NbPdSi (Pnma), r2SCAN structure, axes b < a < c; HSE06; product ρλ of resistivity and mean free path (constant mean free path, along a): 17.8 ×10⁻¹⁶ Ω m²; product ρλ of resistivity and mean free path (constant mean free path, along b): 21.9 ×10⁻¹⁶ Ω m²; product ρλ of resistivity and mean free path (constant mean free path, along c): 18.1 ×10⁻¹⁶ Ω m²; product ρλ of resistivity and mean free path (constant mean free path, from the conductivity's mean over directions): 19.1 ×10⁻¹⁶ Ω m²
HfNiSi (Pnma, #62), r2SCAN structure, axes b < a < c; HSE06 (remark: its Fermi surface is small, so slight doping could change this greatly); product ρλ of resistivity and mean free path (constant mean free path, along a): 197 ×10⁻¹⁶ Ω m²; product ρλ of resistivity and mean free path (constant mean free path, along b): 106 ×10⁻¹⁶ Ω m²; product ρλ of resistivity and mean free path (constant mean free path, along c): 186 ×10⁻¹⁶ Ω m²; product ρλ of resistivity and mean free path (constant mean free path, from the conductivity's mean over directions): 151 ×10⁻¹⁶ Ω m²
C15 NaPt2, r2SCAN structure; PBEsol; product ρλ of resistivity and mean free path (constant mean free path): 13.2 ×10⁻¹⁶ Ω m²
ZrIr (Cmcm, #63), r2SCAN structure, axes a < c < b; LAK; product ρλ of resistivity and mean free path (constant mean free path, along a): 9.52 ×10⁻¹⁶ Ω m²; product ρλ of resistivity and mean free path (constant mean free path, along b): 52.5 ×10⁻¹⁶ Ω m²; product ρλ of resistivity and mean free path (constant mean free path, along c): 21.1 ×10⁻¹⁶ Ω m²; product ρλ of resistivity and mean free path (constant mean free path, from the conductivity's mean over directions): 17.5 ×10⁻¹⁶ Ω m²
RuSn2 (I4/mcm, #140), r2SCAN structure; LAK; product ρλ of resistivity and mean free path (constant mean free path, along a): 10.1 ×10⁻¹⁶ Ω m²; product ρλ of resistivity and mean free path (constant mean free path, along c): 13.2 ×10⁻¹⁶ Ω m²; product ρλ of resistivity and mean free path (constant mean free path, from the conductivity's mean over directions): 11.0 ×10⁻¹⁶ Ω m²
La2Rh2In (P4/mbm, #127), r2SCAN structure; r2SCAN with spin–orbit coupling; product ρλ of resistivity and mean free path (constant mean free path, along a): 34.4 ×10⁻¹⁶ Ω m²; product ρλ of resistivity and mean free path (constant mean free path, along c): 16.6 ×10⁻¹⁶ Ω m²; product ρλ of resistivity and mean free path (constant mean free path, from the conductivity's mean over directions): 25.3 ×10⁻¹⁶ Ω m²
BaHg2Tl2 (P42/mnm, #136), r2SCAN structure; LAK; product ρλ of resistivity and mean free path (constant mean free path, along a): 38.0 ×10⁻¹⁶ Ω m²; product ρλ of resistivity and mean free path (constant mean free path, along c): 21.0 ×10⁻¹⁶ Ω m²; product ρλ of resistivity and mean free path (constant mean free path, from the conductivity's mean over directions): 30.0 ×10⁻¹⁶ Ω m²
CuSe2 (Pa-3), r2SCAN structure; HSE06; product ρλ of resistivity and mean free path (constant mean free path): 15.2 ×10⁻¹⁶ Ω m²
SrAg5 (P6/mmm, #191), r2SCAN structure; r2SCAN with spin–orbit coupling; product ρλ of resistivity and mean free path (constant mean free path, along a): 15.4 ×10⁻¹⁶ Ω m²; product ρλ of resistivity and mean free path (constant mean free path, along c): 8.29 ×10⁻¹⁶ Ω m²; product ρλ of resistivity and mean free path (constant mean free path, from the conductivity's mean over directions): 12.0 ×10⁻¹⁶ Ω m²
Mg2Ir5GaB2 (P4/mbm, #127), r2SCAN structure; PBEsol; product ρλ of resistivity and mean free path (constant mean free path, along a): 21.0 ×10⁻¹⁶ Ω m²; product ρλ of resistivity and mean free path (constant mean free path, along c): 10.7 ×10⁻¹⁶ Ω m²; product ρλ of resistivity and mean free path (constant mean free path, from the conductivity's mean over directions): 15.9 ×10⁻¹⁶ Ω m²
CaNi2Si2 (I4/mmm, #139), r2SCAN structure; r2SCAN; product ρλ of resistivity and mean free path (constant mean free path, along a): 8.73 ×10⁻¹⁶ Ω m²; product ρλ of resistivity and mean free path (constant mean free path, along c): 11.3 ×10⁻¹⁶ Ω m²; product ρλ of resistivity and mean free path (constant mean free path, from the conductivity's mean over directions): 9.45 ×10⁻¹⁶ Ω m²
NaSn2As2 (R-3m, #166), r2SCAN structure; r2SCAN (remark: without dispersion, so weakly bound layers or chains may lie too far apart); product ρλ of resistivity and mean free path (constant mean free path, along a): 29.4 ×10⁻¹⁶ Ω m²; product ρλ of resistivity and mean free path (constant mean free path, along c): 60.6 ×10⁻¹⁶ Ω m²; product ρλ of resistivity and mean free path (constant mean free path, from the conductivity's mean over directions): 35.5 ×10⁻¹⁶ Ω m²
Sr2Rh5B4 (Fmmm, #69), r2SCAN structure, axes a < b < c; PBEsol; product ρλ of resistivity and mean free path (constant mean free path, along a): 17.6 ×10⁻¹⁶ Ω m²; product ρλ of resistivity and mean free path (constant mean free path, along b): 20.3 ×10⁻¹⁶ Ω m²; product ρλ of resistivity and mean free path (constant mean free path, along c): 19.9 ×10⁻¹⁶ Ω m²; product ρλ of resistivity and mean free path (constant mean free path, from the conductivity's mean over directions): 19.2 ×10⁻¹⁶ Ω m²
Ta2AlC MAX phase, r2SCAN structure; r2SCAN; product ρλ of resistivity and mean free path (constant mean free path, along a): 10.2 ×10⁻¹⁶ Ω m²; product ρλ of resistivity and mean free path (constant mean free path, along c): 46.1 ×10⁻¹⁶ Ω m²; product ρλ of resistivity and mean free path (constant mean free path, from the conductivity's mean over directions): 13.8 ×10⁻¹⁶ Ω m²
PdIn (Pm-3m), r2SCAN structure; r2SCAN; product ρλ of resistivity and mean free path (constant mean free path): 9.05 ×10⁻¹⁶ Ω m²
Pt2Sn3 (P63/mmc), r2SCAN structure; PBEsol; product ρλ of resistivity and mean free path (constant mean free path, along a): 12.1 ×10⁻¹⁶ Ω m²; product ρλ of resistivity and mean free path (constant mean free path, along c): 26.6 ×10⁻¹⁶ Ω m²; product ρλ of resistivity and mean free path (constant mean free path, from the conductivity's mean over directions): 14.8 ×10⁻¹⁶ Ω m²